Calculated properties

According to PBEsol ΔSCF on r2SCAN+rVV10 geometries, an F atom (bonded to C; one of 5 alike) of intact adsorbed hexafluoroacetylacetone (enol) on bare anatase-phase TiO₂ (101) substrate (adsorption density 0.86 nm⁻²) (remark: its lab check passed, but had no case like this; at best metastable, as a reacted form is lower) has a F 1s core ionization energy (relative to the vacuum level of the surface with no adsorbate, calibrated using one experimental peak) of 693.59 eV.
At the PBEsol ΔSCF on r2SCAN+rVV10 geometries level, an F atom (bonded to C; one of 5 alike) of intact adsorbed hexafluoroacetylacetone (enol) on hexagonal La₂O₃ with a bare (0001) surface (adsorption density 0.83 nm⁻²) (remark: its lab check passed, but had no case like this; a little less sure, as it converged slowly) shows a F 1s core ionization energy (relative to the vacuum level of the surface with no adsorbate, calibrated using one experimental peak) of 692.62 eV.
According to r2SCAN ΔSCF on r2SCAN+rVV10 geometries, a surface F atom (bonded to Hf; 0.5 Å below the adsorbate-free surface's top heavy atom) beside intact adsorbed SiHMe3 on fluorinated monoclinic HfO2(-111), with 18.3 F per nm² (coverage 0.76 per nm²) (remark: its lab check passed, but had no case like this; the surface is metastable, as it has a lower form; a bond of the surface opens) has a F 1s core ionization energy (relative to the vacuum level of the surface with no adsorbate, calibrated using one experimental peak) of 691.20 eV.
According to PBEsol ΔSCF on r2SCAN+rVV10 geometries, an F atom (in F4W; bonded to W, and to Co of the surface; one of 2 alike) of the adsorbed product of the step WF5* → WF4* + F* (earlier: WF6 dissociates at its bond to F) on bare (0001)-oriented cobalt surface (adsorption density 1.19 nm⁻²) (remark: its lab check passed, but had no case like this; the product may have lower forms) has a F 1s core-level binding energy relative to EF (calibrated against one experimental peak) of 684.69 eV.
At the PBEsol ΔSCF on r2SCAN+rVV10 geometries level, an F atom (bonded to C; one of 6 alike) of intact adsorbed hexafluoroacetylacetone (enol) on ZnO(0001) (wurtzite, hydroxylated, 5.6 bridging OH/nm²) (adsorption density 0.92 nm⁻²) (remark: its lab check passed, but had no case like this; the slab has an unscreened polarization field; the slab's own field lowers the top's lines by roughly 0.2 eV against the substrate's; a bond of the surface opens) shows a F 1s core ionization energy (relative to the vacuum level of the surface with no adsorbate, calibrated using one experimental peak) of 691.14 eV.
At the PBEsol ΔSCF on HSE06 geometries level, an added F atom (bonded to 3 Ga at 2.19 Å; 1.6 Å into the GaN from the interface at the Ga face (0001) of GaN) at an N vacancy with added F (charge +2; 1.6 Å into the GaN from the interface at the Ga face (0001) of GaN) in a stack of Al₀.₂₅Ga₀.₇₅N coherently grown on (0001)-oriented GaN (remark: atoms' shifts narrowly missed their lab check; one small model of the interface; the alloy is an ordered stand-in) shows a F 1s BE referenced to the GaN VBM (calibrated to a single experimental peak) of 685.69 eV.
According to r2SCAN ΔSCF on r2SCAN+rVV10 geometries, an F atom (in F3S; bonded to S; F-S 1.59 Å) of reacted SF4 (split into F3S (on Ge) and F (on Si)) on H/Si₀.₅Ge₀.₅(100)-(2×1) with two H per dimer, one on each atom (adsorption density 0.82 nm⁻²) (remark: its lab check passed, but had no case like this; one random arrangement of the alloy; other products may be lower; less sure, as electrons probably drifted into a level that the hole pulls down) has a F 1s core ionization energy (relative to the vacuum level of the surface with no adsorbate, calibrated using one experimental peak) of 691.04 eV.